With PBEsol ΔSCF on r2SCAN+rVV10 geometries, we obtain for a surface Ru atom (bonded to H, 6 Al and 4 Ru, and to C and Pt of the adsorbate; 0.2 Å above the adsorbate-free surface's top heavy atom) beside intact adsorbed Pt(MeCp)Me3 on clean (110) surface of RuAl (surface coverage 1.00 nm⁻²) (remark: its lab check passed, but had no case like this; partly dissociated, with a bond stretched by over 18%; its calibration, in a metal, may not carry over; at best metastable, as a reacted form is lower) a Ru 3d5/2 core-level binding energy (CLBE, Fermi-level reference, aligned to one measured peak) of 279.12 eV.

Calculations on a Ru atom (bonded to 8 C) of intact adsorbed RuCpEt(CO)2 on Ru(0001)-(2×2) with 0.25 ML of O in hcp sites (surface coverage 0.99 nm⁻²) with r2SCAN ΔSCF on r2SCAN+rVV10 geometries (remark: its lab check passed, but had no case like this; at best metastable, as a reacted form is lower; less sure for a transition metal in a compound) yield a Ru 3d5/2 core-level binding energy (CLBE, Fermi-level reference, aligned to one measured peak) of 280.69 eV, a binding energy offset of the ruthenium 3d5/2 photoemission peak from the substrate's own peak of 0.70 eV, an initial-state component of the Ru 3d5/2 binding energy shift with respect to the substrate line of 0.43 eV and a final-state relaxation term in BE(Ru 3d5/2) − BE(substrate Ru 3d5/2) of 0.27 eV.